DFT results

Within r2SCAN+rVV10, the band of the bend of OH bonded to three Al (the lower in wavenumber of 2 such; 7 modes per cell) on hydroxylated alpha-Al₂O₃ (0001) carrying 5.1 × 10¹⁴ terminal and 5.1 × 10¹⁴ bridging OH per cm² (cell area 1.4 nm²) (remark: such values missed their lab check in r2SCAN+rVV10) is found to have an intensity-weighted harmonic frequency ΣI_iω_i/ΣI_i of 695 cm⁻¹ and an ω_harm (D in place of H) of 564 cm⁻¹.
an isolated pair of neutral Ge and I atoms (lowest electronic state found, spin-unrestricted) was studied in scalar-relativistic r2SCAN, where its number of excess majority-spin electrons at a distance of 2.2 Å equals 1.
Within r2SCAN-D4//PBE0-D3(BJ), the gas-phase reaction RuO2 → RuO + O (remark: not checked against measurements; spin-orbit coupling is treated only roughly) is found to have a BDE at 298 K of 517.9 kJ/mol.
ClF₃ on an amorphous InGaZnO₄ film surface with [OH] = 6.9 nm⁻² (coverage 0.86 per nm², reacted: split into OF2Cl (with O from the surface, on In) and F (on In), 1 Cl-F bond opened) was studied in rev-vdW-DF2//r2SCAN+rVV10 (remark: not checked against measurements; one small patch, and a learned potential made the glass; the surface is metastable, as it has a lower form; other products may be lower), where its ΔE_ads, reactive, from the gas phase (exothermic < 0) equals -2.21 eV.
gaseous V(NtBu)F3 was studied in PBE0-D3(BJ), where its V-N bond length (central atom to ligand) equals 1.591 Å, its V-F bond length (central atom to ligand) equals 1.736 Å, its IAO partial charge of the central V atom equals 1.57 e and its q_Bader(V), central atom equals 2.28 e.
CH₃C(CH)NC(CH₃)(O)O(ads) → CH₃C(CH)NC(CH₃)O(ads) + O(ads) on the Cu(111) surface was studied in rev-vdW-DF2 (remark: this method missed its lab check), where its E_a from the adsorbed reactant equals 0.19 eV.
Within PW6B95-D3(BJ)//ωB97X-D3(BJ), the gas-phase reaction Al(CH3)3 + HOSiH2OSiH2OH → Al(OSiH2OSiH2OH)(CH3)2 + CH4 (second reactant: a molecular model of a pair of neighbouring silanols; surface modeled: silica) (remark: not checked against measurements; the new group bends back onto the metal, which a surface may not allow) is found to have a heat of reaction ΔH at 298 K of -232.3 kJ/mol.
one W atom on free-standing monolayer 1T-SnS2 with two S vacancies, one in each face and as close as they can be (where it lands) was studied in r2SCAN+rVV10 (remark: this method missed its lab check), where its absolute out-of-plane displacement from the sheet mid-plane equals 1.19 Å.
The reaction [C9H15N2]* + Hf(NMe2)4 → NMe2* + [C9H15N2]Hf(NMe2)3* (Hf(NMe2)4 = tetrakis(dimethylamido)hafnium) at a full inhibitor layer of 1,3-diisopropylimidazol-2-ylidene (bound by IiPr → C9H15N2* + ½ H2; 1.3 per nm²) on bare W(110) (1.48 nm² cell, gas at 10 Pa) was studied in transition-state theory on rev-vdW-DF2//r2SCAN+rVV10 (remark: not checked against measurements; from a constrained structure, not a true saddle; the final products' energy is unknown; with estimated vibrations), where its lg(r_net / s⁻¹) per site, competing pathways excluded, T = 150 °C equals -33.4, its lg(r_net / s⁻¹) per site, competing pathways excluded, T = 250 °C equals -28.3 and its lg(r_net / s⁻¹) per site, competing pathways excluded, T = 350 °C equals -24.8.
anion fragmentation (In(OAc)₃⁻ → In(OAc)₂ + OAc⁻, gas phase) was studied in ωB97M-V//ωB97X-D3(BJ) (remark: not checked against measurements), where its 0 K dissociation energy equals 1.85 eV.
An ordered alloy with Sc on 1 of 2 Ga sites in GaN [P63mc] (wurtzite structure, neutral GaScN2 cell of symmetry P3m1, Sc fills whole (0001) planes, in tension along [0001], other stresses relaxed) was studied in r2SCAN, where its interatomic distance of the most elongated Sc-N neighbor pair at 22.5% strain in tension equals 2.700 Å.
Re replacing Si (Re_Si) in alpha-quartz SiO₂ was studied in r2SCAN, where its Bader charge of the Re atom in charge state +2 equals 2.80 e, its Bader charge of the Re atom in charge state +1 equals 2.54 e, its Bader charge of the Re atom in charge state 0 equals 2.10 e, its Bader charge of the Re atom in charge state -1 equals 1.68 e and its Bader charge of the Re atom in charge state -2 equals 1.75 e.
The reaction N-SiH2I* + H → N-SiHI* + H2 (hydrogen abstraction by a radical; following N-H* + SiH2I2 → N-SiH2I* + HI; the grafted Si is bonded to one NH of the surface) on β-phase Si₃N₄(0001) at coverages of 6.0 NH₂ nm⁻² and 6.0 NH nm⁻² (1.50 nm² supercell) was studied in RPBE//r2SCAN+rVV10 (remark: not checked against measurements; no saddle was found), where its effective activation barrier E_eff (maximum height of any state above any preceding state, desorption included) equals 0.11 eV.
initially bare AlN(10-10), after adsorbing 1.1 HF per nm² (0.93 nm² cell) was studied in r2SCAN+rVV10 (remark: from a provisional projection), where its initial mean ICOHP of intact N–Al backbonds, surface N later bonded to 1 added H equals -6.81 eV and its average N-Al back-bond ICOHP after surface modification (unbroken bonds, surface N with 1 added H) equals -5.47 eV.
Within RPBE on rescaled r2SCAN geometries, a freestanding 0.21 nm thick membrane with (001) surface orientation, made of TiSi₂ [Fddd, #70] (number of atomic layers = 1, temperature 300 K, transport direction [100], indexed with a as the smallest lattice constant and c as the largest) (remark: not checked against measurements) is found to have a conductance per unit width in the ballistic limit of 3.62 G₀/nm, a conductance per unit cross-section in the ballistic limit of 1.30 ×10¹⁵ S/m², a ratio of ballistic conductance per cross-sectional area to that of the bulk of 1.97, a conductivity ratio σ/σ_bulk assuming equal, constant relaxation times of 2.20 and a percentage of ballistic conductance carried by majority-spin electrons of 48 %.
Within r2SCAN, Cl-doped Σ9 (221)[1-10] symmetric tilt grain boundary in bcc Mo (substitutional at the most open Mo site, one solute per 0.89 nm²) (remark: this method missed its lab check; the solute relaxes over 1 Å off that site) is found to have a solute binding energy relative to a substitutional site in bulk Mo, negative if bound of -2.00 eV.
Within r2SCAN-D4//ωB97X-D3(BJ), the gas-phase ion-pair dissociation e⁻ + RuCl₂(CO) → RuCl(CO)⁺ + Cl⁻ + e⁻ (remark: not checked against measurements) is found to have a thermochemical threshold at 0 K of 8.59 eV.
Rh on Zr's site in monoclinic ZrO2 [P21/c] (in its lowest form at each charge) was studied in DD-r2SCAN (remark: the supercell may bias an open shell's anisotropy; not checked against measurements), where its algebraically smallest eigenvalue of P_ij, the elastic dipole tensor, in the 0 charge state (positive if the crystal expands) equals -12.2 eV, its second-largest principal component of the elastic dipole tensor for charge state 0 (positive if the defect expands the lattice) equals -1.8 eV and its highest principal component of the elastic dipole tensor, P_max (charge state 0, positive for expansion of the host) equals 3.0 eV.
An O atom (of a hydroxyl; neighbours In at 2.13 Å (which has 5 O), In at 2.37 Å (5 O), In at 2.45 Å (6 O); H at 0.980 Å; 0.98 Å from the defect) at interstitial H (charge -1; as a hydroxyl; nearest metals In at 2.4 Å, Zn at 2.5 Å, In at 2.5 Å, In at 2.8 Å and In at 2.9 Å) in a-InGaZnO (In:Ga:Zn = 4:1:1) was studied in HSE06 ΔSCF on r2SCAN geometries (remark: a learned potential made the glass; metals trap two of the electrons, and in HSE06 such forms are almost never as stable as charge +1; includes a lasting rearrangement of the glass; without the cell's charged background, about 0.2 eV higher per unit of positive charge), where its O 1s chemical shift in binding energy, referenced to the average of all O sites in the defect-free film equals 1.28 eV.
Pd hopping between interstitial positions in 4H-SiC (path: the lowest for long-range travel within one plane, charge 0) was studied in r2SCAN (remark: a rival form or path lies close; not checked against measurements), where its energy barrier to migration with the cell volume changed hydrostatically by -1.5% equals 0.882 eV, its energy barrier to migration with the cell volume changed hydrostatically by +1.5% equals 0.774 eV, its E_m at -2% biaxial (001) in-plane strain equals 0.847 eV, its E_m at +2% biaxial (001) in-plane strain equals 0.733 eV, its E_m under [100] uniaxial stress at -1% strain (most favourable orientation) equals 0.761 eV and its E_m under [100] uniaxial stress at +1% strain (most favourable orientation) equals 0.754 eV.
the surface reaction MoF₆* + H* → MoF₅* + HF* on the Si-terminated (112) surface of tetragonal MoSi₂ was studied in harmonic transition-state theory on RPBE//rev-vdW-DF2 (remark: a much lower path may exist; only an estimate, as no saddle converged; further bonds break past the saddle), where its log10 of the forward rate coefficient in s⁻¹ per surface site at 200 °C, for unit coverages of the reactants equals -10.9, its log10 of the forward rate coefficient in s⁻¹ per surface site at 300 °C, for unit coverages of the reactants equals -6.5, its log10 of the forward rate coefficient in s⁻¹ per surface site at 400 °C, for unit coverages of the reactants equals -3.4 and its log10 of the reverse rate coefficient in s⁻¹ per surface site at 300 °C, for unit coverages of the reacting species equals 2.4.
Within RPBE//r2SCAN+rVV10, the etch step (*Si)SiH2(OH) + H(g) → *Si• + SiH3(OH)(g) (H• breaking the last Si-Si back bond) on Si(111) with a monolayer of H (one on each outermost Si atom) (1.15 nm² surface cell) (remark: not checked against measurements) is found to have a reaction energy from separated reactants to separated products of -1.32 eV.
gas-phase CrO₂Cl fragmenting into CrOCl and atomic oxygen was studied in ωB97M-V//ωB97X-D3(BJ) (remark: not checked against measurements; unsure, as CCSD(T) disagrees), where its bond dissociation energy (BDE) at 0 K equals 4.17 eV.
Within r2SCAN+rVV10, one CO2 molecule in hydrogenated amorphous carbon (a-C:H, 36 at.% H, C₉₆H₅₄ cell) (saddle point at one simulation cell's bottleneck, 17-membered C ring, centred 1.46 Å from the closest atom of the pristine glass, closest contact O···H 1.98 Å) (remark: the glass is a bond-switching model; for the intact gas, which may also react with the glass) is found to have a rigid-host harmonic ω_max of the guest of 2390 cm⁻¹, a rigid-host harmonic frequency ω of guest mode 2 (in descending order of frequency) of 1340 cm⁻¹, a 3rd largest harmonic wavenumber of the guest species with the host immobilized of 580 cm⁻¹, a harmonic wavenumber ν̃ of the 4th highest guest mode in a rigid glass matrix of 530 cm⁻¹, a harmonic wavenumber ν̃ of the 5th highest guest mode in a rigid glass matrix of 330 cm⁻¹ and a harmonic wavenumber ν̃ of the 6th highest guest mode in a rigid glass matrix of 230 cm⁻¹.
Within LC-ωPBE-D3(BJ)/SMD//B3LYP-D4, the aqueous cleavage of the Si-H bond of Si(OH)2F-H by OH⁻ (3 further explicit waters, etchant at 1 mol/L, associative path) (remark: this method missed its lab check) is found to have a Gibbs energy of activation at 25 °C taken as the largest increase from the reactants or any preceding minimum of 47.1 kJ/mol and a base-10 logarithm of the per-bond Eyring rate in s⁻¹ at 25 °C and an etchant concentration of 1 mol L⁻¹ of 4.5.
one Pb atom on free-standing pristine monolayer InSe (at the transition state for passing through) was studied in r2SCAN+rVV10, where its absolute out-of-plane displacement from the sheet mid-plane equals 0.45 Å, its Bader charge of Pb equals 0.31 e, its μ_Pb (Hirshfeld) equals 0.00 μB, its net spin moment equals 0 μB, its closest Pb–In distance equals 2.73 Å and its closest Pb–Se distance equals 2.78 Å.
An O atom (bonded to 2 In and 1 Zn; 3.08 Å from the defect) at interstitial H (charge -1; as H on metal; nearest metals In at 1.8 Å, In at 2.0 Å, Ga at 2.8 Å, Zn at 3.3 Å and Zn at 3.4 Å) in a-InGaZnO (In:Ga:Zn = 4:2:3) was studied in r2SCAN (remark: not checked against measurements; a learned potential made the glass; usually not the lowest form at this charge; includes a lasting rearrangement of the glass; without the cell's charged background, about 0.2 eV higher per unit of positive charge; with the core hole its sign may differ), where its initial-state O 1s binding energy relative to the average for oxygen in the defect-free film equals -0.35 eV and its defect-induced initial-state shift in the O 1s binding energy of the same atom equals 0.01 eV.
Within LAK ΔSCF on r2SCAN geometries, an O atom (neighbours In at 2.13 Å (which has 6 O), In at 2.16 Å (5 O), In at 2.16 Å (6 O), In at 2.23 Å (5 O); 2.61 Å from the defect) at interstitial H (charge -1; as H on metal; nearest metals In at 1.8 Å, In at 2.1 Å, In at 2.8 Å, In at 2.8 Å and In at 2.8 Å) in a-InGaZnO (In:Ga:Zn = 10:1:1) (remark: not checked against measurements; a learned potential made the glass; usually not the lowest form at this charge; without the cell's charged background, about 0.2 eV higher per unit of positive charge) is found to have an O 1s chemical shift in binding energy, referenced to the average of all O sites in the defect-free film of 0.10 eV.
Within scalar-relativistic CCSD(T), an isolated pair of neutral V and Ge atoms (lowest electronic state found, classical scattering by the repulsive part of the potential, by centre-of-mass energy) (remark: not checked against measurements; less sure, as one determinant describes the pair poorly) is found to have a diffusion cross-section Q⁽¹⁾ at E = 100 eV of 3.69 Å², a diffusion cross-section Q⁽¹⁾ at E = 300 eV of 2.23 Å², a diffusion cross-section Q⁽¹⁾ at E = 1000 eV of 1.12 Å² and a diffusion cross-section Q⁽¹⁾ at E = 3000 eV of 0.574 Å².
Within r2SCAN+rVV10, an M-phase (P21/c) Hf₀.₅Zr₀.₅O₂ (110) film with 3 layers of metal ions and vacuum on both sides (plane-by-plane Hf/Zr ordering, uncovered surfaces) (remark: the same calculation in HSE06 missed its lab check; it may have no barrier to the lower form; only metastable; the k-mesh can miss a band edge) is found to have an IE from the bulk valence band edge (higher-E_vac face) of 5.98 eV and a bulk-referenced ionization potential on the side with the lower vacuum level of 5.94 eV.
Within ωB97M-V//ωB97X-D3(BJ), gaseous AsCl3 (name: arsenic trichloride) is found to have an IE_v of 10.78 eV.
Within r2SCAN, N on O's site in amorphous In-Ga-Zn oxide (In:Ga:Zn = 1:2:1) (at an O site originally bonded to Ga at 1.88 Å, Zn at 2.03 Å, Zn at 2.12 Å, In at 2.32 Å) (remark: a learned potential made the glass; not checked against measurements, and a related check on crystals missed; one site in one model) is found to have an E(1+/1-) - E_VBM of 0.35 eV.